PET-OMAD-S (machine-learned potential) gives Hf2Ta3NbW2Si4 (Pm) a compression modulus of 185 GPa.